r²SCAN run on Sc2Zr3Ru2 in C2/m finished: bulk resistivity times mean free path along the axis where the product is largest = 30.9 ×10⁻¹⁶ Ω m²
r²SCAN run on monoclinic BrF2HPb in P21/m finished: average electron effective mass = 0.58 m_e
HSE06 run on monoclinic ClNaO2Te in P21/m finished: calculated E_g = 4.3 eV
r²SCAN run on monoclinic CuLaPdSn2 in P21/m finished: formation enthalpy = -0.7 eV/atom
r2SCAN+rVV10 run on orthorhombic Au2Cs2S4Sn in Fddd finished: formation energy relative to the convex hull = 0.0 meV/atom, E_coh per atom = 3.61 eV/atom, crystal density = 5.66 g/cm³, SOC-corrected formation energy = -0.828 eV/atom
r²SCAN run on Rh5Al6 in Immm finished: shear modulus G = 98.8 GPa, Young's modulus E = 252 GPa, Poisson's ratio = 0.27, crystal density = 7.25 g/cm³, bulk modulus = 185 GPa, elastic anisotropy index Aᵁ = 0.09
HSE06 run on orthorhombic As2Cs2GeNa in Ibam finished: calculated E_g = 0.0 eV
r²SCAN run on orthorhombic LaNiZn3 in Cmcm finished: compression modulus = 81 GPa
r²SCAN run on cubic CoCrGeMn in F-43m finished: intensity reflection coefficient at 450 nm = 46 %, intensity reflection coefficient at 550 nm = 53 %, intensity reflection coefficient at 633 nm = 46 %, intensity reflection coefficient at 650 nm = 46 %
r2SCAN+U run on cubic Bi4Mn6O19 in I23 finished: ⟨V_Bader⟩(Bi) = 16.5 Å^3, ⟨V_Bader⟩(Mn) = 6.4 Å^3, ⟨V_Bader⟩(O) = 11.6 Å^3
r²SCAN run on monoclinic Ag2As3Se6 in C2/m finished: absorptive part of the interband relative permittivity at 0.5 eV = 13, absorptive part of the interband relative permittivity at 0.75 eV = 6.6, absorptive part of the interband relative permittivity at 1 eV = 7.6, absorptive part of the interband relative permittivity at 1.25 eV = 8.9, absorptive part of the interband relative permittivity at 1.5 eV = 8.8, absorptive part of the interband relative permittivity at 2 eV = 19
r2SCAN+U run on trigonal Ac3Ga2NiO9 in P-3m1 finished: magnitude of m_s(Ni) with SOC = 1.24 μ_B, total spin moment M_spin with spin–orbit coupling (SOC) = 1.00 μB per formula unit
r²SCAN run on monoclinic AgF8GaHg2 in C2/m finished: effective electron mass at 11° to the ab-plane normal = 0.44 m_e, effective electron mass in the b direction = 0.55 m_e, electron m* at 11° relative to the a axis = 0.61 m_e
r²SCAN run on hexagonal Ir9Si2Sn3Y3 in P-62m finished: N(E_F) with SOC = 0.29 per eV per atom
r2SCAN+rVV10 run on monoclinic KTb(C2O4)(SO4)·H2O in P21/c finished: main component V_zz of the EFG tensor at K = -1.72 ×10²¹ V/m², asymmetry parameter η of the K EFG tensor = 0.30, unsigned quadrupole coupling constant (QCC) of K = 2.51 MHz, max. NQR freq. (K) = 1.27 MHz, main component V_zz of the EFG tensor at S = -1.46 ×10²¹ V/m², asymmetry parameter η of the S EFG tensor = 0.71
r²SCAN run on tetragonal CoFeGd2Si2 in P-4m2 finished: main component V_zz of the EFG tensor at Gd = -3.03 ×10²¹ V/m², asymmetry parameter η of the Gd EFG tensor = 0.71, unsigned quadrupole coupling constant (QCC) of Gd = 92.9 MHz, max. NQR freq. (Gd) = 50.2 MHz, main component V_zz of the EFG tensor at Fe = -0.17 ×10²¹ V/m², asymmetry parameter η of the Fe EFG tensor = 0.00
r2SCAN+rVV10 run on triclinic BiPSb in P-1, 121Sb Mössbauer effect finished: isomer shift (IS) at the Sb site relative to InSb = -2.63 mm/s, e²qQ for Sb = -4.01 mm/s, main component V_zz of the EFG tensor at Sb = 9.14 ×10²¹ V/m², asymmetry parameter η of the Sb EFG tensor = 0.80
r²SCAN run on L12 Mn3Rh finished: number of electrons in occupied 3d states per Mn atom = 5.6, centre of gravity of the occupied Mn 3d states with respect to the Fermi energy = -3.34 eV, number of electrons in occupied 4d states per Rh atom = 8.5, centre of gravity of the occupied Rh 4d states with respect to the Fermi energy = -2.80 eV
r2SCAN+U run on triclinic F2OV in P1 finished: valence-band hole effective mass at an angle of 3° to a = 3.7 m_e, hole effective mass along a direction 26° from [1−11] = 36 m_e
r²SCAN run on cubic CFe3V3 in Fd-3m finished: ⟨V_Bader⟩(V) = 9.9 Å^3, ⟨V_Bader⟩(Fe) = 13.0 Å^3, ⟨V_Bader⟩(C) = 11.2 Å^3
r²SCAN run on tetragonal Hf2Pd2Sc in P4/mbm finished: N_3d(E_F) of Sc in states/(eV·Sc atom) = 1.17, N_5d(E_F) of Hf in states/(eV·Hf atom) = 0.96, N_4d(E_F) of Pd in states/(eV·Pd atom) = 0.16
r2SCAN + SOC run on Mg2UTeO8 in Cmmm finished: valence-band spin splitting = 0.00 meV, linear-in-k valence-band spin-splitting parameter = 0.00 eV Å, spin-orbit-induced spin splitting in the conduction band = 0.00 meV, spin-splitting coefficient α_CB = 0.00 eV Å
HSE06 run on orthorhombic FeLiO4Pt in Imma finished: max abs(m) in Fe atomic spheres = 4.06 μ_B, max abs(m) in O atomic spheres = 0.21 μ_B
r²SCAN run on orthorhombic CaGeMgO4 in Pnma finished: main component V_zz of the EFG tensor at Ca = 2.43 ×10²¹ V/m², asymmetry parameter η of the Ca EFG tensor = 0.24, unsigned quadrupole coupling constant (QCC) of Ca = 2.40 MHz, max. NQR freq. (Ca) = 0.511 MHz, main component V_zz of the EFG tensor at Mg = -0.96 ×10²¹ V/m², asymmetry parameter η of the Mg EFG tensor = 0.41
r²SCAN run on orthorhombic FeSi2Zr in Cmce finished: mean net atomic charge of Zr from Bader analysis = 1.47 e, mean net atomic charge of Fe from Bader analysis = -0.25 e, mean net atomic charge of Si from Bader analysis = -0.61 e
r²SCAN run on cubic AlCu4Zr in F-43m finished: C11 = 182 GPa, C12 = 132 GPa, C44 = 73.4 GPa
r²SCAN run on orthorhombic Co5P2Pa in Immm finished: real part of the relative permittivity at 633 nm = 3.2, imaginary dielectric function ε_2(633 nm) = 32
r²SCAN run on orthorhombic CoSbSn in Pmn21 finished: ⟨V_Bader⟩(Co) = 14.1 Å^3, ⟨V_Bader⟩(Sn) = 22.4 Å^3, ⟨V_Bader⟩(Sb) = 23.9 Å^3
r²SCAN run on tetragonal ordered YIn0.5Al0.5 in P4/mmm finished: C11 = 126 GPa, C12 = 9.1 GPa, C13 = 57.2 GPa, C33 = 77.2 GPa, C44 = 58.7 GPa, C66 = 9.6 GPa
r²SCAN run on orthorhombic Ba2IrPtSn4 in Amm2 finished: formation enthalpy = -0.7 eV/atom
r²SCAN run on cubic AlCr4S8Zn in F-43m finished: mean net atomic charge of Zn from Bader analysis = 0.96 e, mean net atomic charge of Al from Bader analysis = 2.32 e, mean net atomic charge of Cr from Bader analysis = 1.39 e, mean net atomic charge of S from Bader analysis = -1.11 e
r2SCAN+U run on trigonal Cl9CrCu2K3 in P-3m1 finished: magnetic moment on the copper atom = 0.30 μ_B, magnetic moment on the chromium atom = 2.83 μ_B